Simulation summary

1. NaAlSe2 (I-42d), (110) surface, 4.7 Å film: PBEsol surface energy per unit area 0.2 J/m2
2. Ti3NbGe8 (No. 21), vanadium substitutional on Nb, 1 out of 4: r²SCAN density of states within about 0.4 eV of the Fermi energy 0.319 states/eV per atom
3. Rb2FeI4 (No. 4), Cl_I (site 1 of 4), 1 out of 16: HSE06 calculated gap between the highest occupied and lowest unoccupied levels 3.336 eV, net spin magnetic moment per cell 16 μB, maximum site-projected spin moment 3.647 μB
4. Mn4FePtNi4 (No. 99), (110) slab, thickness t = 8.2 Å: PBEsol density of states within about 0.2 eV of the Fermi energy 0.826 states/eV per atom, spin polarization ratio near the Fermi energy -13.83 %, maximum site-projected spin moment 3.675 μB
5. LaGaN2 (P3121): HSE06 calculated band gap 3.8 eV
6. antifluorite lithium oxide, (311) slab, thickness t = 5.5 Å: HSE06 valence band maximum below the vacuum level 4.5 eV
7. Ta3Nb3Co7 (No. 160), W_Ta (16-fold site), 1 out of 12: r²SCAN a-axis lattice constant 4.829 angstrom, c lattice constant 25.89 angstrom, average distance from the impurity site to the 16 nearest atoms 2.808 angstrom, relative change in volume per atom -0.252 %
8. Ba2PtSi (No. 38), Zn_Si, 1 out of 8: PBEsol density of states within about 0.4 eV of the Fermi energy 0.688 states/eV per atom
9. ScCuOS (No. 129), (101) slab, thickness t = 16.5 Å: LDA valence band maximum below the vacuum level 4.7 eV
10. Y2Pd6Sb3 (No. 189), (10-10) slab, thickness t = 6.6 Å: r²SCAN ⟨d_NN⟩ 2.654 angstrom, vertical distance between the film's topmost and bottommost nuclei 5.516 angstrom, shortest interatomic distance d_min 2.590 angstrom
11. TiRuRhZn, slab model of the (110) surface, ≈9 Å thick, Rh → Ag substitution at the outermost Rh sites: HSE06 density of states within about 0.2 eV of the Fermi energy 0.493 states/eV per atom
12. UOS (P4/nmm): LDA+U maximum site-projected spin moment 1.674 μB; vs lab value: ordered moment 2 μB (PbFCl type, for U)
13. ordered Cd0.5Zn0.5S0.8Te0.2 (No. 1), Sb_Cd (site 5 of 5), 1 out of 10: LDA (remark: doubtful: the moment doesn't fit the electron count, so bands are partly filled on this k-mesh) calculated largest spacing between adjacent energy levels near the Fermi level 0.587 eV, calculated gap between the highest occupied and lowest unoccupied levels 0.000 eV
14. SrSn2Te3 (No. 26), (110) slab, thickness t = 4.0 Å: HSE06 surface energy per unit area 0.2 J/m2
15. Hf3Zr2ScCoBi2 (No. 40): HSE06 density of states within about 0.4 eV of the Fermi energy 0.611 states/eV per atom, E_mix (ref. Hf4Zr2CoBi2 and Zr2Sc4CoBi2, both Amm2) 23.98 meV atom⁻¹
16. CeIr2B2C (No. 139): r²SCAN (remark: doubtful) density of states within about 0.4 eV of the Fermi energy 0.910 states/eV per atom